At the r2SCAN+rVV10 level, P21/c Hf0.5Zr0.5O2 with N substituting on 3.12% of anion sites, charge-balanced by O vacancies at 1.56% site concentration (epitaxial constraint: polar phase (001), biaxial strain +2%, orientation of lowest energy for this phase, 1 SQS, Hf16Zr16O61N2) shows a cell volume per cation of 34.87 Å3 and a σ_in-plane, mean (+ tensile, − compressive) of -0.2 GPa. At the r2SCAN+rVV10 level, Pbca ZrO2 doped with 6.25% Ge on the cation sublattice plus 3.12% uncompensated vacancies on the O sublattice (fully relaxed Zr30Ge2O62 supercell, one special quasi-random structure) shows a cell volume per cation of 33.80 Å3. At the r2SCAN+rVV10 level, vacancy-compensated Al-doped Pca2₁ Hf0.5Zr0.5O2, Al on 12.5% of cation sites and vacancies on 3.12% of O sites ((001) film, 0% epitaxial strain, one Hf14Zr14Al4O62 SQS supercell) (remark: a more distorted form of the stress-free polar phase is lower) shows a cell volume per cation of 32.86 Å3, a mean polar off-site displacement of the anion sublattice from fluorite of 0.193 Å and a σ_in-plane, mean (+ tensile, − compressive) of 0.2 GPa. According to r2SCAN+rVV10, wurtzite AlN with Mg on 12.5% of the cation sites and Hf on 12.5% of the cation sites, with the dopants filling whole columns along c (stress-free, Al36Mg6Hf6N48 cell) has a cell volume per cation of 22.21 Å3, an axial ratio of 1.557 and a mean u parameter of 0.3914. According to r2SCAN+rVV10, Pca2₁ HfO2 with In on 12.5% and Ta on 12.5% of the cation sites (zero stress, one Hf24In4Ta4O64 SQS supercell, best unconstrained minimum-energy path found for switching 32 f.u.) (remark: the saddle is unconfirmed) has a transition-state volume per cation of 34.89 Å3 and a computed VBM–CBM gap (at the transition state) of 4.46 eV. According to r2SCAN+rVV10, wurtzite AlN with Sc on 25% of the cation sites ((0001) film at -2% biaxial strain, one quasi-random Al36Sc12N48 cell, uniform polarization reversal through the layered hexagonal structure) has a transition-state volume per cation of 19.70 Å3, a ratio of lattice constants c/a at the transition state of 1.448 and a computed VBM–CBM gap (at the transition state) of 2.08 eV. According to r2SCAN+rVV10, polar orthorhombic (Pca21) HfO2 (clamped to the polar phase's (001) plane at -1% biaxial strain, in its own lowest orientation) has a cell volume per cation of 32.65 Å3 and a σ_in-plane, mean (+ tensile, − compressive) of -5.1 GPa. At the r2SCAN+rVV10 level, wurtzite Al0.75Sc0.25N with 4.17% Gd on the cation sublattice (fully relaxed Al34Sc12Gd2N48 supercell, one special quasi-random structure) shows a cell volume per cation of 23.02 Å3, an axial ratio of 1.549 and a mean u parameter of 0.3917.